Calculated properties

the homogeneous gas-phase protolytic reaction between MoClF3 and HF producing MoF4 and HCl was studied in ωB97M-V//ωB97X-D3(BJ) (remark: this method missed its lab check on activation energies), where its activation enthalpy at 298 K (from separated reactants, triplet path) equals 29.1 kJ/mol.
An N atom (bonded to 2 H and C, and to Ir of the surface) of intact adsorbed tBuNH2 on bare Ir(111) (coverage 0.98 per nm²) was studied in r2SCAN+rVV10, where its bond length N-H equals 1.02 Å, its bond length N-C equals 1.51 Å, its bond length N-Ir (to the surface) equals 2.17 Å and its height above the adsorbate-free surface's top heavy atom equals 2.3 Å.
Within ωB97M-V//ωB97X-D3(BJ), the ligand redistribution GaH2F(g) + SiH4(g) → GaH3(g) + SiH3F(g) (remark: not checked against measurements) is found to have a reaction enthalpy at 298 K of -23.3 kJ/mol, a Gibbs energy of reaction at 100 °C and 1 bar of -22.9 kJ/mol, a Gibbs energy of reaction at 200 °C and 1 bar of -22.8 kJ/mol, a Gibbs energy of reaction at 300 °C and 1 bar of -22.6 kJ/mol and a Gibbs energy of reaction at 400 °C and 1 bar of -22.4 kJ/mol.
Within r2SCAN on r2SCAN+rVV10 geometries, an N atom (in C2H6N; bonded to 2 C, and to 2 Cu of the surface) of reacted Sn(NMe2)4 (split into C6H18N3Sn (on Cu) and C2H6N (on Cu)) on bare Cu(100) (coverage 0.99 per nm²) (remark: other products may be lower) is found to have a Bader charge of N (ground state) of -1.15 e, a Bader charge of N (with the core hole, counting its charge) of -1.15 e and an adsorbate's gain of Bader electrons with the core hole (which overstates the charge transfer) of 0.67.
Within r2SCAN+rVV10, the reaction O-Ga(NMe2)2* + NH3 → O-Ga(NH2)(NMe2)* + HNMe2 (co-reactant's ligand exchange; following O-H* + Ga(NMe2)3 → O-Ga(NMe2)2* + HNMe2; the grafted Ga is bonded to one O and one OH of the surface) on α-cristobalite SiO2(101) surface with 4.9 single silanol groups/nm² (1.63 nm² cell) (remark: this method missed its lab check on barriers; a barrierless path may exist; a higher saddle may lie on the way; the path ends above the lowest product, and the step's own rise may be far lower; the saddle covers only a later part of the step) is found to have an overall barrier (largest rise from any state to a later one, desorption included) of 1.51 eV.
A Ta interstitial defect in alpha-molybdenum ditelluride (in the growth that favours it most, with chemical potentials relative to the elements of -0.56 eV for Ta) was studied in r2SCAN+rVV10 with HSE06 band edges (remark: a lower state may be missing; not converged with the cell's size; not checked against measurements), where its formation energy with Fermi level at valence band top (charge +1) equals 2.02 eV, its formation energy with Fermi level at valence band top (charge 0) equals 2.44 eV and its formation energy with Fermi level in mid gap equals 2.44 eV.
Within CCSD(T)//ωB97X-D3(BJ), the gas-phase dissociative ionization e⁻ + Te(NH2)(OtBu) → Te(OtBu) + NH2⁺ + 2 e⁻ (remark: not checked against measurements) is found to have a thermochemical threshold energy at 0 K of 13.54 eV.
An In atom (bonded to 6 O; 2.86 Å from the defect) at interstitial H (charge -1; as a hydroxyl; nearest metals In at 2.5 Å, In at 2.6 Å, In at 2.7 Å, In at 2.9 Å and In at 3.0 Å) in a-In2O3 was studied in r2SCAN (remark: such values missed their lab check, which had only other elements; a learned potential made the glass; it may ionize in a larger cell; metals trap two of the electrons, and in HSE06 such forms are almost never as stable as charge +1), where its quadrupole coupling C_Q of ¹¹⁵In equals -347 MHz and its field-gradient asymmetry η equals 0.33.
An O atom (bonded to 2 In and 2 Zn; 3.08 Å from the defect) at an O vacancy holding one H (charge +1; as H on metal; the missing O was bonded to 1 Ga and 2 Zn; nearest metals Ga at 1.8 Å, Zn at 2.1 Å, Zn at 2.8 Å, Zn at 3.2 Å and Zn at 3.3 Å) in In-Ga-Zn oxide (amorphous, 1:1:4 metal atomic ratio) was studied in r2SCAN (remark: not checked against measurements; a learned potential made the glass; without the cell's charged background, about 0.2 eV higher per unit of positive charge; with the core hole its sign may differ), where its initial-state O 1s binding-energy shift (relative to its element's mean in the defect-free film) equals 0.16 eV and its initial-state O 1s binding-energy shift (relative to the same atom without the defect) equals 0.11 eV.
Within rev-vdW-DF2, the reaction CCCHCHCO* → CHCHCC* + CO* on Rh(100) (remark: this method missed its lab check) is found to have an activation barrier from the adsorbed reactant of 0.58 eV.
TaN (P-62m) (ε-phase structure, in shear on (11-20) along [0001], other stresses relaxed) was studied in r2SCAN, where its strain normal to the plane (at 19.2% shear strain) equals 3.0 % and its strain normal to the plane (at 21% shear strain) equals 3.5 %.
Si–Si bond oxidation in SiF3-SiH2SiH3 (Si cluster model) by aqueous HO2⁻ (3 further explicit waters, etchant at 1 mol/L, multistep oxidation) was studied in ωB97M-V/SMD//B3LYP-D4 (remark: this method missed its lab check; another path, with a much lower barrier, may be taken instead), where its Gibbs energy barrier at 25 °C (largest rise from the reactants or any minimum reached first) equals 64.8 kJ/mol and its log10 of the Eyring rate per bond in s⁻¹ (25 °C, 1 mol/L of etchant) equals 1.4.
Within HISS, silver interstitial close to the amorphous HfO2/amorphous InGaZn4O7 interface (3.7 Å into the amorphous InGaZn4O7 from interface 2, bonded to 4 O at charge +5, bonded to 3 O + 3 Zn at charge +1) (remark: one site in one model; shallow levels aren't counted; includes a wider rearrangement of the stack; the defect moves or rebonds away from this site; its depth differs with its charge) is found to have a stable charge with the Fermi level at the VBM of amorphous InGaZn4O7 of 5 e and a stable charge with the Fermi level at the CBM of amorphous InGaZn4O7 of 1 e.
the reaction Mo(NH3)Br3* → Mo(HBr)(NH2)Br2* on Mo/N-terminated β-Mo2N(001) was studied in harmonic transition-state theory on rev-vdW-DF2 (remark: this method missed its lab check on barriers; the barrier may be too low, as DFT didn't follow the whole path; the barrier may be far too high, as the path may not begin at the reactant's lowest pose), where its log10 of the forward rate constant in s⁻¹ (200 °C) equals -5.7, its log10 of the forward rate constant in s⁻¹ (300 °C) equals -2.4, its log10 of the forward rate constant in s⁻¹ (400 °C) equals 0.0 and its log10 of the backward rate constant in s⁻¹ (300 °C) equals 6.7.
Within r2SCAN-D4//ωB97X-D3(BJ), the gas-phase ion-pair formation e⁻ + WCl5(NEt2) → WCl5⁻ + NEt2⁺ (rearranged) + e⁻ (remark: not checked against measurements) is found to have a thermochemical threshold energy at 0 K of 4.33 eV.
Gd in place of Al at the 180° domain wall on (10-10) in wurtzite AlN (the zigzag inversion boundary IDB*, charge 0, one defect per 185 Å² of wall, wall moving held flat) was studied in LDA on r2SCAN+rVV10 geometries (remark: not checked against measurements), where its barrier for the wall to step through the defect (easier direction) equals 5.708 eV, its barrier for the wall to step through the defect (harder direction) equals 5.861 eV, its highest overall climb for the wall to pass the defect (easier direction) equals 5.846 eV, its highest overall climb for the wall to pass the defect (harder direction) equals 5.861 eV and its barrier for the same area of wall without the defect equals 5.791 eV.